Calculated properties

* a 4-atom Zn cluster on Cu(100), lowest flat-lying form: r2SCAN+rVV10 shortest intracluster Zn–Zn distance 2.54 Å, nearest-neighbour distance to surface Cu 2.42 Å, sum of the Bader charges of the cluster atoms 0.47 e, Hirshfeld-partitioned net spin moment on the supported cluster 0.0 μB, metal–support adhesion energy of the whole cluster, with the free cluster held in its adsorbed shape (positive if bound) 6.99 eV
* monoclinic hafnium dioxide (P2₁/c, no. 14), (V_O + W_Hf) complex, O sublattice position coordinated by 3 Hf atoms, mean separation 2.08 Å, total spin magnetization 1 μB (charge state +3), 2 μB (charge state +2): HISS (remark: the spin is unsure; the pair isn't bound at some charges; from an extrapolated curve; such barriers missed their lab check, and real ones can be far lower) height of the crossing point above the initial-state minimum in the configuration coordinate diagram, electron capture at q = +3 1.09 eV
* AbC BcA-stacked parallel bilayer of CaBr₂ with the CdI₂ layer structure, stacking order: bottom → top, anions: uppercase: DFT (LDA) (remark: not checked against measurements) energy difference ΔE from the AbC AbC configuration -1.26 meV per unit cell, interlayer separation measured between the facing planes of atoms 2.985 Å, ω_shear (rigid layers) 16.3 cm-1, LB mode frequency (rigid-layer approximation) 31.7 cm-1
* (110) surface of tungsten with a 2×1 superstructure of oxygen in threefold hollows at half-monolayer coverage, surface O atom (bonded to 3 W, and to Al of the adsorbate; 0.2 Å above the adsorbate-free surface's top heavy atom; one of 2 alike) beside the adsorbed product of the step AlMe3 → AlMe2* + Me*, adsorbed at a surface density of 0.88 × 10¹⁴ per cm²: r2SCAN ΔSCF on r2SCAN+rVV10 geometries (remark: its lab check passed, but had no case like this; the product may have lower forms) E_B(O 1s) (E_F = 0, calibrated to one experimental line) 531.07 eV
* the gas-phase protolysis SiH2Cl2 + H2 → SiH3Cl + HCl: transition-state theory with Eckart tunneling on PBE0-D3(BJ)//ωB97X-D3(BJ) (remark: the same calculation in ωB97M-V missed its lab check on rates) log₁₀ of the rate coefficient in cm³ molecule⁻¹ s⁻¹ at 100 °C in the high-pressure limit -39.9, log₁₀ of the rate coefficient in cm³ molecule⁻¹ s⁻¹ at 200 °C in the high-pressure limit -33.9, log₁₀ of the rate coefficient in cm³ molecule⁻¹ s⁻¹ at 300 °C in the high-pressure limit -30.0, log₁₀ of the rate coefficient in cm³ molecule⁻¹ s⁻¹ at 400 °C in the high-pressure limit -27.3
* monoclinic ZrO2 (P21/c), C on O's site next to Ti on Zr's site, charge -2, on the O site with 4 Zr at 2.15 to 2.27 Å: DFT-r2SCAN (remark: such values missed their lab check, which had only other elements) Zr 3d ΔBE (initial state, defective minus perfect crystal, 2-atom average at 2.6 Å from the defect center) -0.86 eV, Zr 3d E_B(defective) − E_B(pristine) in the initial-state picture for an atom 2.9 Å from the defect centre -0.88 eV, Zr 3d E_B(defective) − E_B(pristine) in the initial-state picture for an atom 3.4 Å from the defect centre -0.36 eV
* zinc-blende gallium(III) phosphide (F-43m, no. 216), (Zn_Ga + Si_Ga) complex, charge 0, Cs symmetry, local vibrational mode: the 3rd highest of 3: RPBE at r2SCAN's lattice harmonic mode frequency ω (64-site supercell, Brillouin zone sampled at one point) 451 cm-1
* silicon (Fd-3m, no. 227), (310) cleavage, atoms of one plane partitioned between the two half-crystals: DFT-r2SCAN (remark: not checked against measurements) relaxed work of separation W_sep in the 1×1 surface cell (both surfaces combined) 3.34 J/m2
* amorphous HfO2 between TiN(111) electrodes with 5.2 more O per nm², O atom (bonded to 3 Hf at 2.03 to 2.11 Å; 3.6 Å into the amorphous HfO2 from the electrode's outer plane) in a stack: LAK ΔSCF on r2SCAN geometries (remark: atoms' shifts narrowly missed their lab check; one small model of the interface; the stack has a lower, rebuilt form; the shift's zero is unsure by a few tenths of an eV) core-level shift (CLS) of O 1s from its mean binding energy in amorphous HfO₂ between 3 and 5.5 Å from the metal -0.14 eV
* interstitial F at the coincident interface between NiSi₂(111) with Si termination and TiN(111) with N termination, solute coverage 1 atom per 0.88 nm², 7:12 coincidence cell, 10.9° rotation, TiN strained -2.8% and -2.8%: DFT-r2SCAN (remark: not checked against measurements; an idealized interface, with no sites tried inside the TiN; the fracture surfaces are metastable; the conductor would break within itself first) free-surface segregation energy from an interstitial site in bulk NiSi₂ (negative if bound), solute on the NiSi₂ fracture surface -4.53 eV
* Ta-substituted β-Ga₂O₃ (C2/m, Ta on Ga sites, Ta/(Ta+Ga) = 8.33 at.%, 3.2×10²¹ cm⁻³), periodic neutral impurity centers of C_1h symmetry, 6 O in the first coordination shell, pristine r2SCAN lattice vectors, non-SOC calculation: DFT-r2SCAN (remark: the same calculation in HSE06 missed its lab check; the band is ill-defined, so it's taken as rigid; dopant states pin the Fermi level, so the carrier count is an estimate) E_F − E_V 4.736 eV, doping-induced increase in optical bandgap 1.777 eV
* NiSi2 (Fm-3m), F trapped at a vacancy of Si, F next to 1 Si and 1 Ni, including the vacancy's formation, F taken from HF with release of H2, removed Si referred to the pure element: RPBE on rescaled r2SCAN geometries (remark: not checked against measurements) solution energy E_sol excluding zero-point energy 2.07 eV, ΔE_sol (with r2SCAN ZPE correction) 2.03 eV
* a shorted capacitor of polar (Pca21) Hf0.5Zr0.5O2 (111) between Ru(0001) electrodes, 6 cation planes thick, ordered alloy, hcp Ru strained to fit the film, abrupt single-domain model, polarization counted from cubic fluorite, with V in place of all the outermost cations and 1/2 O added for each outermost cation at its top interface, polarized away from the top interface: LDA on r2SCAN+rVV10 geometries (remark: not checked against measurements; sensitive to spin) top-interface n-type SBH change from its stoichiometric value 0.27 eV
* α-cristobalite SiO2(101) with 4.9 single silanols per nm², band of the antisymmetric Ru-C stretch of C bonded to O and Ru (mixed with the torsion of OH bonded to Si; one mode per cell) at the reacting site after the step Ru(chd)(CO)3 → Ru(chd)(CO)2* + CO (chd = 1,3-cyclohexadiene), 1.6 nm² cell: rev-vdW-DF2 (remark: the product may have lower forms) mean bond distance of the stretching bonds 1.871 Å
* monoanion [TiCl₂(OH)₂(H₂O)₂]⁻ in water solution, distorted octahedral, S = 1/2: ωB97M-V/SMD//B3LYP-D4 with no outer waters highest occupied orbital eigenvalue ε_H -7.422 eV, energy of the lowest unoccupied molecular orbital (which may be diffuse) 0.610 eV, solvation free energy (continuum model) -311.2 kJ mol⁻¹, dipole moment relative to the centre of mass 10.36 D
* Zr–N bond cleavage in ZrF₃-NHZr(OH)₃ (a cluster model of an oxidized zirconium nitride surface) by OH⁻ in aqueous solution, 3 extra explicit H2O, [etchant] = 1 M, hydrolysis pathway: ωB97M-V/C-PCM//B3LYP-D4 (remark: this method missed its lab check; the metal has fewer neighbors than in many solids, so may react far more easily than its film; the metal may hold too few waters; ωB97M-V's barriers on metals are below measured ones; forms with a further bridge, which can be much lower, were left out) Gibbs free energy barrier at 25 °C (largest rise from the reactants or any preceding minimum) 102.1 kJ mol⁻¹, per-bond log10 TST rate (rate in s⁻¹) for 1 M etchant at T = 25 °C -5.1